Calculated properties

An O atom (of a hydroxyl; neighbours Zn at 2.08 Å (which has 4 O), Ga at 2.13 Å (5 O), In at 2.18 Å (5 O); H at 0.974 Å; 0.97 Å from the defect) at interstitial H (charge +1; as a hydroxyl; nearest metals Zn at 2.5 Å, Ga at 2.5 Å, In at 2.6 Å, In at 3.4 Å and In at 3.4 Å) in amorphous InGaZnO4 was studied in LAK on r2SCAN geometries (remark: such values missed their lab check; a learned potential made the glass), where its ¹⁷O quadrupole coupling C_Q (eQV_zz/h) equals -6.14 MHz and its EFG asymmetry parameter η equals 0.43.